| Crystal | Symmetry | Case | Method | Result |
|---|---|---|---|---|
| rhombohedral Al2LiNaO4 | #166 | 2 + 2 superlattice | DFT-r2SCAN | volume per atom 9 Å3/atom |
| chalcopyrite ZnGeSb2 | - | - | DFT-HSE06 | calculated min. direct gap 0.480 eV |
| rhombohedral RhRbO2 | #166 | - | DFT-r2SCAN | volume per atom 14 Å3/atom |
| KTaF6 | P42/mcm | - | evGW0@PBEsol | calculated min. direct gap 11.86 eV |